Zn2AuSc [Fm-3m] by r2SCAN meta-GGA → ωp 4.86 eV, root-mean-square Fermi velocity 7.22 ×10⁵ m/s, λ × ρ0 15.3 ×10⁻¹⁶ Ω m²
PtPdRh6 [P4/mmm] by r2SCAN meta-GGA → ωp 7.51 eV, root-mean-square Fermi velocity 4.40 ×10⁵ m/s, λ × ρ0 4.18 ×10⁻¹⁶ Ω m², ħω_p,min 7.23 eV, largest intraband plasma frequency 7.65 eV, ρλ along the most favorable axis 4.05 ×10⁻¹⁶ Ω m²
FeMn2Cr [P4/mmm] by r2SCAN meta-GGA → ωp 3.52 eV, root-mean-square Fermi velocity 3.51 ×10⁵ m/s, λ × ρ0 14.7 ×10⁻¹⁶ Ω m², ħω_p,min 3.08 eV, largest intraband plasma frequency 4.27 eV, ρλ along the most favorable axis 10.7 ×10⁻¹⁶ Ω m²
BaCaSn4 [F-43m] by r2SCAN meta-GGA → ωp 1.58 eV, root-mean-square Fermi velocity 5.55 ×10⁵ m/s, λ × ρ0 119 ×10⁻¹⁶ Ω m²
SnZn2Na4Ge [Amm2] by r2SCAN meta-GGA → ωp 0.82 eV, root-mean-square Fermi velocity 2.93 ×10⁵ m/s, λ × ρ0 227 ×10⁻¹⁶ Ω m², ħω_p,min 0.48 eV, largest intraband plasma frequency 1.07 eV, ρλ along the most favorable axis 139 ×10⁻¹⁶ Ω m²
SnIn4CaS8 [R3m] by r2SCAN+rVV10 → ωp 1.61 eV, root-mean-square Fermi velocity 2.96 ×10⁵ m/s, λ × ρ0 77.3 ×10⁻¹⁶ Ω m², ħω_p,min 1.48 eV, largest intraband plasma frequency 1.83 eV, ρλ along the most favorable axis 58.8 ×10⁻¹⁶ Ω m²
Zn6PtPd2 [C2/c] by r2SCAN meta-GGA → ωp 5.47 eV, root-mean-square Fermi velocity 8.71 ×10⁵ m/s, λ × ρ0 15.4 ×10⁻¹⁶ Ω m², ħω_p,min 4.07 eV, largest intraband plasma frequency 6.24 eV, ρλ along the most favorable axis 12.3 ×10⁻¹⁶ Ω m²
Ti4ZrS8 [R-3m] by r2SCAN meta-GGA → ωp 2.84 eV, root-mean-square Fermi velocity 3.32 ×10⁵ m/s, λ × ρ0 23.0 ×10⁻¹⁶ Ω m², ħω_p,min 2.10 eV, largest intraband plasma frequency 3.14 eV, ρλ along the most favorable axis 18.9 ×10⁻¹⁶ Ω m²
La2Rh3Pt [R-3m] by r2SCAN meta-GGA → ωp 3.42 eV, root-mean-square Fermi velocity 3.80 ×10⁵ m/s, λ × ρ0 16.9 ×10⁻¹⁶ Ω m², ħω_p,min 3.41 eV, largest intraband plasma frequency 3.44 eV, ρλ along the most favorable axis 16.7 ×10⁻¹⁶ Ω m²
BiSn2La [P4/mmm] by r2SCAN+rVV10 → ωp 6.71 eV, root-mean-square Fermi velocity 8.99 ×10⁵ m/s, λ × ρ0 10.6 ×10⁻¹⁶ Ω m², ħω_p,min 6.14 eV, largest intraband plasma frequency 7.73 eV, ρλ along the most favorable axis 8.34 ×10⁻¹⁶ Ω m²
Al2PdMg [Cmcm] by r2SCAN meta-GGA → ωp 5.97 eV, root-mean-square Fermi velocity 8.93 ×10⁵ m/s, λ × ρ0 13.1 ×10⁻¹⁶ Ω m², ħω_p,min 4.60 eV, largest intraband plasma frequency 6.68 eV, ρλ along the most favorable axis 11.0 ×10⁻¹⁶ Ω m²
Pu2AgS4 [Fd-3m] by r2SCAN+rVV10 → ωp 0.58 eV, root-mean-square Fermi velocity 0.44 ×10⁵ m/s, λ × ρ0 72.7 ×10⁻¹⁶ Ω m², transport spin polarization 100 %
Zr5NbZn4 [P4/mmm] by r2SCAN meta-GGA → ωp 3.34 eV, root-mean-square Fermi velocity 3.45 ×10⁵ m/s, λ × ρ0 16.1 ×10⁻¹⁶ Ω m², ħω_p,min 2.03 eV, largest intraband plasma frequency 3.83 eV, ρλ along the most favorable axis 12.6 ×10⁻¹⁶ Ω m²
CuPt3Ba4 [Pmm2] by r2SCAN meta-GGA → ωp 2.93 eV, root-mean-square Fermi velocity 5.62 ×10⁵ m/s, λ × ρ0 34.0 ×10⁻¹⁶ Ω m², ħω_p,min 2.32 eV, largest intraband plasma frequency 3.47 eV, ρλ along the most favorable axis 26.1 ×10⁻¹⁶ Ω m²
NbMnNiIr [Pmmm] by r2SCAN meta-GGA → ωp 4.60 eV, root-mean-square Fermi velocity 4.30 ×10⁵ m/s, λ × ρ0 11.3 ×10⁻¹⁶ Ω m², ħω_p,min 4.02 eV, largest intraband plasma frequency 5.28 eV, ρλ along the most favorable axis 9.22 ×10⁻¹⁶ Ω m²
In3AgZr5 [P6_3/mcm] by r2SCAN meta-GGA → ωp 2.82 eV, root-mean-square Fermi velocity 2.65 ×10⁵ m/s, λ × ρ0 18.4 ×10⁻¹⁶ Ω m², ħω_p,min 2.09 eV, largest intraband plasma frequency 3.88 eV, ρλ along the most favorable axis 9.99 ×10⁻¹⁶ Ω m²